| formula | symmetry | system | functional | remark | substitution energy E_sub [eV] |
|---|---|---|---|---|---|
| Ga3N2As | P63mc, no. 186 | Mn replacing Ga (next to 4 N), substituted fraction x = 1/24 | N12 | doubtful: it includes the strain energy of another functional's geometry | 0.73 |
| ordered Ge0.5Si2.5C | P3m1, no. 156 | P replacing C (next to 4 Si), substituted fraction x = 1/8 | MACE-MPA-0 (machine-learned potential) | - | -0.59 |
| rhombohedral Mn5Al8 | - | Re replacing Mn (next to 6 Al and 6 Mn), substituted fraction x = 1/10 | r²SCAN+rVV10 | doubtful: it includes the strain energy of another functional's geometry | 0.16 |
| Ta3B2 | P4/mbm, no. 127 | Na replacing Ta (12-fold site), substituted fraction x = 1/18 | r²SCAN | - | 4.07 |
| Hf2Si | I4/mcm, no. 140 | Cu replacing Hf, substituted fraction x = 1/16 | r²SCAN+SOC | doubtful: it includes the strain energy of another functional's geometry | 2.81 |
| ScSbSe3 | - | Ge replacing Sb in a sheet, substituted fraction x = 1/4 | GGA-PBEsol | - | 0.25 |
| Sc4Ru2GaSn | R-3m | Cd substituting for Ga, 1 in 4 | PET-MAD-S 1.6 (machine-learned potential) | - | 0.95 |
| CuH3NCl | I213 | O substituting for Cl, 1 in 8 | GGA-PBEsol | - | 1.49 |
| B20 NiSi | - | Bi replacing Ni, substituted fraction x = 1/16 | optB88-vdW | doubtful: it includes the strain energy of another functional's geometry | 4.41 |
| Sr3Ga3Si2SbO14 | P321, no. 150 | Cd replacing Ga, substituted fraction x = 1/6 | SevenNet-0 (machine-learned potential) | - | 3.51 |
| Cu2CdGeTe4 | I-42m | As substituting for Te, 1 in 16 | optB86b-vdW | doubtful: it includes the strain energy of another functional's geometry | 0.53 |
| V4AuC2S | P-6m2, no. 187 | Ni replacing vanadium (site 2 of 2), substituted fraction x = 1/16 | PET-OMat-S (machine-learned potential) | - | 1.59 |
| In3AlAsSb3 | P3m1, no. 156 | Zn replacing Al, substituted fraction x = 1/4 | r²SCAN | - | 0.44 |
| Pd2Si | P31m, no. 157 | Al replacing Pd (4-fold site), substituted fraction x = 1/18 | GAM | doubtful: it includes the strain energy of another functional's geometry | 1.44 |
| LaAl3O6 | C2/c | Hf substituting for La, 1 in 4 | vdW-DF-cx | doubtful: it includes the strain energy of another functional's geometry | 3.17 |
| AgP2BiS6 | P-1 | As substituting for S (site 2 of 6), 1 in 24 | MACE-MPA-0 (machine-learned potential) | - | 0.94 |
| Ti6Ga2N | P4/mmm, no. 123 | Si replacing Ga, substituted fraction x = 1/8 | r²SCAN | - | -0.28 |
| TiSnS4 | I-4, no. 82 | Al replacing Ti, substituted fraction x = 1/5 | GGA-PBEsol | - | 1.69 |
| Y2ZrRh3 | P-3m1 | Sr substituting for Y, 1 in 12 | LDA | doubtful: it includes the strain energy of another functional's geometry | 1.38 |
| Ba2Hg | I4/mmm, no. 139 | In replacing Hg, substituted fraction x = 1/9 | GGA-PBEsol | - | 0.19 |
| Sc3InGaN5 | R3m | Cd substituting for In, 1 in 4 | r²SCAN | - | 1.79 |
| LaSbP2 | Cm, no. 8 | Ba replacing La, substituted fraction x = 1/9 | r²SCAN | - | 1.75 |
| Sr3B2O6 | R-3c, no. 167 | Si replacing B, substituted fraction x = 1/8 | GGA-PBEsol | - | 2.04 |
| VMo2CrN4 | P3m1, no. 156 | Ti replacing vanadium, substituted fraction x = 1/4 | HSE | doubtful: it includes the strain energy of another functional's geometry | -2.93 |
| Y2Ru3CoSi4 | P-4m2, no. 115 | Fe replacing Co, substituted fraction x = 1/4 | HSE | - | 1.16 |
| Zn5SSe2Te2 | I-4m2, no. 119 | Sb replacing Zn (next to 4 Te), substituted fraction x = 1/15 | GGA-PBEsol | - | 3.00 |
| beta-W | - | substitutional Pd atom (12-fold site), substituted fraction x = 1/32 | GGA-PBEsol | - | 0.23 |
| vacancy-ordered double perovskite Rb2PtCl6 | Fm-3m | Sr substituting for Rb, 1 in 8 | r²SCAN | doubtful | -1.76 |
| Ti5Cu3 | P4/mmm, no. 123 | Mg replacing Ti (site 2 of 3), substituted fraction x = 1/20 | LDA | doubtful: it includes the strain energy of another functional's geometry | 0.86 |
| ordered GaTe0.25Se0.75 | Pmn21, no. 31 | Al replacing Ga (site 3 of 4), substituted fraction x = 1/16 | r²SCAN+rVV10 | doubtful: it includes the strain energy of another functional's geometry | -0.36 |
| Bi2O2Te | I4/mmm, no. 139 | Gd replacing Bi, substituted fraction x = 1/10 | r²SCAN | - | -5.54 |
| Rb2ZnTe2 | Ibam | P substituting for Te, 1 in 12 | PBEsol+D3 | doubtful: it includes the strain energy of another functional's geometry | 2.00 |